At the r²SCAN+rVV10 level, CdNiC<sub>2</sub>O<sub>6</sub> (space group R-3) shows a magnetic moment of 0.20 μB per atom. At the r²SCAN+rVV10 level, Fe<sub>2</sub>Pd<sub>2</sub>Al (space group R-3m) (in the unit cell of Fe<sub>2</sub>Co<sub>2</sub>Al) shows a magnetic moment of 1.13 μB per atom. At the DFT-LDA level, 1T-vanadium diselenide (+1% [0001] uniaxial strain) shows a magnetic moment of 0.00 μB per atom. According to HSE06 hybrid DFT, CrAu<sub>3</sub> (space group Pm-3m) (remark: not the ground state) has a magnetic moment of 0.00 μB per atom. According to HSE06 hybrid DFT, antiperovskite Co<sub>3</sub>MgC (space group Pm-3m) has a magnetic moment of 1.04 μB per atom. At the HSE06 hybrid DFT level, Heusler Co2MnSb (space group Fm-3m) (at 1.5 GPa) shows a magnetic moment of 1.50 μB per atom. According to HISS, MnPdPt<sub>2</sub>O<sub>6</sub> (space group Cmmm) (remark: not the ground state) has a magnetic moment of 0.50 μB per atom. At the vdW-DF2 level, Co<sub>2</sub>PdAl<sub>3</sub> (space group P-3m1) shows a magnetic moment of 0.22 μB per atom.